First-principles data

With DFT (r2SCAN), we obtain for NaO5V2 in C2/m a largest atomic moment of 0.41 μB, a magnetisation of 0.00 T and a lead of parallel spins over the best other order of -4 meV per magnetic atom.